crystal & symmetry & system & lab value & functional & remark & result \\
\hline
ScYTl$_2$Te$_3$S & #6 & - & - & r2SCAN & - & formation energy per atom -1.29 eV atom⁻¹ \\
ZrFe$_4$Au & #216 & - & - & r2SCAN & - & average volume per atom 14.1 Å³/atom \\
Hg$_2$Mg$_2$STe$_2$Se & #38 & - & - & PBEsol & - & formation energy per atom -0.58 eV atom⁻¹ \\
Sn$_2$GePb$_9$ & #156 & - & - & r2SCAN+rVV10 & - & density of states N(E) averaged over approximately E$_F$ ± 0.4 eV 0.311 states/eV per atom \\
LaZnInGa$_2$ & #44 & - & - & r2SCAN & - & density of states N(E) averaged over approximately E$_F$ ± 0.2 eV 0.237 states/eV per atom; free-carrier plasma energy averaged over all directions 3.664 eV; product of resistivity and electron mean free path, averaged over directions 30.37 10⁻¹⁶ Ω m² \\
ZnAl$_4$As$_4$S & #160 & on the lattice of ZnGa4As4S & - & PBEsol & - & theoretical band gap 1.31 eV \\
Ga$_5$NAs$_4$ & #44 & - & - & TM & - & density of states N(E) averaged over approximately E$_F$ ± 0.2 eV 0.018 states/eV per atom \\
Ba$_2$AuCu & #160 & +2.4% uniaxial strain along [1-100], other dimensions held & - & r2SCAN & - & mean distance to the closest neighbouring atom 3.026 Å; shortest Au–neighbor distance in the first coordination shell 2.689 Å; longest Au–neighbour distance in the first coordination sphere 2.716 Å \\
Sn$_3$NO$_4$F$_3$ & #146 & - & - & PBEsol & - & m$_e$* 1.89 mₑ \\
Ti$_2$MoAlN$_2$ & #44 & - & - & PET-MAD-S 1.6 (machine-learned potential) & without LO-TO splitting & highest Γ-point phonon frequency 687 1/cm \\
MgTe & F-43m & - & a = 6.42 Å (zincblende); MgTe (phase not stated): density 3.86 g/cm³ (hexagonal) & r2SCAN & - & a-axis length 6.465 Å; calculated density 3.733 g cm⁻³; mean distance to the closest neighbouring atom 2.800 Å; average distance from Te to its 4 nearest neighbors 2.800 Å \\
thionyl difluoride (SOF$_2$) & #29 & - & - & rVV10 & - & average volume per atom 16.3 Å³/atom \\